Compound & Space group & System & Method & Energy relative to the unstrained cell [meV/atom] & Mean in-plane stress, positive in tension [GPa] \\
\hline
HfCo6Ge6 & P6/mmm & +2.4% biaxial strain in the (0001) plane & PET-OMat-S (machine-learned potential) & 14.66 & 6.973 \\